Calculated properties

K–AlGaAs2(110) interface / r2SCAN with HSE06 band edges (remark: this method failed a lab check: a barrier's change between two contacts on one III–V crystal; this method failed a lab check: a barrier's change between two nitrides or other such compounds on Si or Ge) / n-SBH: 0.78 eV / p-SBH: 0.96 eV
Y3Ge5–6H-SiC(000-1) interface / r2SCAN with HSE06 band edges (remark: this method failed its lab check) / n-SBH: 2.48 eV / p-SBH: 0.43 eV
vertical WSe2/MoSeS heterostructure of monolayers / r2SCAN+rVV10 / binding energy E_b: 17.61 meV Å⁻² / interlayer spacing: 3.455 Å / interface dipole energy: -0.089 eV
TiRe on AlN(0001) / r²SCAN / specific interfacial energy: 2.66 J/m²
cubic MgS(100)/rhombohedral Sr3P2O8(01-12) / r2SCAN+rVV10 / work per unit area to separate the interface into two free surfaces: 0.83 J/m² / closest atomic contact across the interface: 2.07 Å / interface dipole potential: 1.69 eV
interface of Ba0.5Pb0.5Zr0.25Ti0.75O3 with LaScO3, coherently strained to (001)-oriented LaScO3 / a dielectric-dependent hybrid+SOC (remark: this method failed a lab check: barrier for electrons) / barrier height for electrons going from the first layer to the second layer: 2.684 eV
Pt(001) on top of B-terminated TaB2(0001) (aluminium diboride structure) / r2SCAN+rVV10 (remark: this method failed its lab check) / reversible work per unit area to separate the interface into two free surfaces: 4.43 J/m² / work of adhesion (lesser of the work of separation and twice the metal surface energy): 4.43 J/m² / contact angle (CA): 39 deg
cubic CuBr(100) on top of cubic AlAs(100), coincidence cell 2 / r2SCAN+rVV10 (remark: not checked against measurements) / barrier height for holes going from the film to the substrate: 1.07 eV / barrier height for electrons going from the substrate to the film: 0.27 eV
Co(0001) on top of Sn-terminated CaSnO3(010) (orthorhombic perovskite structure) / r2SCAN+rVV10 (remark: this method failed a lab check: a work of adhesion's change between two substrates) / reversible work per unit area to separate the interface into two free surfaces: 2.05 J/m² / work of adhesion (lesser of the work of separation and twice the metal surface energy): 2.05 J/m² / contact angle (CA): 101 deg
NiGe–BAs(001) interface / r2SCAN with HSE06 band edges (remark: this method failed a lab check: a barrier's change between two contacts on one III–V crystal; this method failed a lab check: a barrier's change between two nitrides or other such compounds on Si or Ge) / n-SBH: 1.41 eV / p-SBH: 0.35 eV
a-HfSiO4 with a crystalline Ni overlayer / r²SCAN (remark: a learned potential made the glass) / work function of the separated electrode: 4.822 eV / ideal work of separation with unrelaxed surfaces: 0.871 J/m²
a-HfO2 with a crystalline NbZrN2 overlayer, with 2 interfacial O atoms per nm² / r²SCAN (remark: a learned potential made the glass) / work function of the separated electrode: 4.728 eV / ideal work of separation with unrelaxed surfaces: 4.079 J/m²
fcc Rh(111)/antifluorite Li2O(111) stack / r2SCAN+rVV10 with HSE06 band edges (remark: this method failed a lab check: a barrier's change between two metals on one substrate) / n-SBH: 4.67 eV / p-SBH: 1.99 eV
orthorhombic ZrPtGe(001)/orthorhombic Pd2B(110) / r2SCAN+rVV10 / work per unit area to separate the interface into two free surfaces: 3.04 J/m² / closest atomic contact across the interface: 2.12 Å / work function difference (film minus the substrate): 0.30 eV
a-Al2O3 with an InMo overlayer / r2SCAN with HSE06 band edges (remark: a learned potential made the glass; doubtful) / p-SBH: 4.411 eV
Ru(0001) on LaAlO3(10−14) (rhombohedral perovskite structure) / r2SCAN+rVV10 (remark: this method failed a lab check: a work of adhesion's change between two substrates) / reversible work per unit area to separate the interface into two free surfaces: 1.47 J/m² / work of adhesion (lesser of the work of separation and twice the metal surface energy): 1.47 J/m² / contact angle (CA): 123 deg
tetragonal CuInSe2(110) on top of tetragonal Ga2AsP(112) [zincblende (110)], coincidence cell 2 / r2SCAN+rVV10 with dielectric-dependent hybrid r2SCAN band edges (remark: not checked against measurements) / barrier height for holes going from the film to the substrate: -0.02 eV / barrier height for electrons going from the substrate to the film: -1.09 eV
rhombohedral As(0001)/cubic SrTiO3(100) stack / r2SCAN+rVV10 with HSE06 band edges (remark: this method failed a lab check: a barrier's change between two metals on one substrate) / n-SBH: 0.92 eV / p-SBH: 2.41 eV
Ca(111) on top of PdCoO2(01−12) (delafossite structure) / r2SCAN+rVV10 / interfacial separation: 1.30 Å
cubic AcH2(111)/δ-Ni2Si(101) / r2SCAN+rVV10 / work per unit area to separate the interface into two free surfaces: 2.38 J/m² / closest atomic contact across the interface: 1.59 Å / work function difference (film minus the substrate): -2.76 eV
NiAl(110) on top of YF3(111) (β-YF3 structure) / r2SCAN+rVV10 / interfacial separation: 1.87 Å
bcc Na(100)/cubic AlP(110) / r2SCAN+rVV10 / closest atomic contact across the interface: 2.77 Å / interface dipole potential: -2.08 eV
I-42d CdGeAs2(110) on I-42d CuInSe2(110) / HSE (remark: not checked against measurements) / barrier height for holes going from the film to the substrate: 0.25 eV / barrier height for electrons going from the substrate to the film: -0.03 eV
tetragonal SnO2(100) on top of orthorhombic Rb2Se3(110) / r2SCAN+rVV10 with HSE06 band edges / barrier height for holes going from the film to the substrate: -2.87 eV / barrier height for electrons going from the substrate to the film: -1.56 eV
B2 HoMg(110)/rhombohedral LaAlO3(11-20) stack / r2SCAN+rVV10 with HSE06 band edges (remark: this method failed a lab check: a barrier's change between two metals on one substrate; 4f levels left out) / n-SBH: 0.65 eV / p-SBH: 4.59 eV
tetragonal AlInAs2(112) [zincblende (110)] on top of tetragonal AgInS2(110), coincidence cell 3 / HSE (remark: not checked against measurements) / barrier height for holes going from the film to the substrate: 0.81 eV / barrier height for electrons going from the substrate to the film: 0.76 eV
crystalline Mo3Ni on amorphous Al2O3 with 7 O/nm² between them / r2SCAN with HSE06 band edges (remark: a learned potential made the glass; doubtful) / p-SBH: 3.314 eV
Au(111) on La2SiO5(−101) (X1 oxyorthosilicate structure) / r2SCAN+rVV10 with HSE06 band edges / n-SBH: 3.56 eV
PdGe–diamond(111) interface / r2SCAN with HSE06 band edges (remark: this method failed its lab check) / n-SBH: 4.27 eV / p-SBH: 1.03 eV
tetragonal YSi2(001)/orthorhombic Zn2SnO4(001) [spinel (100)] / r2SCAN+rVV10 / closest atomic contact across the interface: 1.69 Å / interface dipole potential: 0.40 eV
monolayer PdSe2 contacted by As(0001) / r2SCAN+rVV10 with HSE06 band edges (remark: this method failed a lab check: a barrier's change between two contacts, against spectra) / n-SBH: 0.852 eV / p-SBH: 1.393 eV
orthorhombic Cs2P3(111)/orthorhombic GeS(100) / r2SCAN+rVV10 / work per unit area to separate the interface into two free surfaces: 0.38 J/m² / closest atomic contact across the interface: 2.54 Å / interface dipole potential: -1.62 eV